DFT results

Q: What does DFT (r2SCAN) give for Fe3Rh [#225]?
A: The calculated electronic band gap is 0.00 eV.

Task: estimate the DFT (r2SCAN) result for LiSr3OsO6 [#167].
Answer: magnetic moment per atom 0.00 μB per atom